DFT results

Within the learned potential PET-MAD (on structures that it relaxed and DFT didn't), NH4Na2I3 in Cm (ion: Na, by: vacancy) is found to have a migration barrier for Na by vacancies, by a learned potential of 0.36 eV and a migration barrier for Na by vacancies in all three directions, by a learned potential of 0.76 eV.